First-principles data

When Na3SnBi2 (Pmma) is calculated with r2SCAN+rVV10, the reflectance difference between polarizations at 1064 nm is 34 points.